Zr4S2Se5Te (P3m1); r2SCAN+D3(BJ); average DOS within approximately ±0.4 eV of the Fermi level: 0.203 states/eV per atom
Bi2PtPdO8 (P2/m); PBEsol; average DOS within approximately ±0.4 eV of the Fermi level: 0.396 states/eV per atom
PuGe2 (C2/c), under uniaxial strain of +2.25% in the [001] direction; HSE06; average DOS within approximately ±0.4 eV of the Fermi level: 0.350 states/eV per atom; highest spin magnetic moment among all atomic sites: 4.921 μ_B
Al6Cr6Mn (Immm); PBEsol+SOC; average DOS within approximately ±0.4 eV of the Fermi level: 0.842 states/eV per atom; highest spin magnetic moment among all atomic sites: 3.359 μ_B; maximum absolute m_orb over all atomic sites: 0.019 μ_B